solid Cu(hfac)2, molecular crystal, space group P-1, 1 formula unit per primitive cell / rev-vdW-DF2 / mean Cu–O bond distance 1.939 Å / min. intermol. F-C dist. 3.00 Å / min. intermol. F-H dist. 2.44 Å / shortest intermolecular d(F···F) 2.91 Å / min. intermol. Cu-F dist. 2.77 Å
solid Cu2(C6H10)2(C2O4) (C6H10 has SMILES CCC#CCC, C2O4 has SMILES O=C([O-])C(=O)[O-]), molecular solid, P21/c, 2 f.u. per primitive cell / rev-vdW-DF2 / mean Cu–O bond distance 1.993 Å / mean Cu–C bond distance 1.938 Å / shortest intermolecular d(C···C) 3.20 Å / shortest intermolecular d(H···H) 2.20 Å / min. intermol. O-H dist. 2.58 Å / shortest intermolecular d(Cu···Cu) 3.15 Å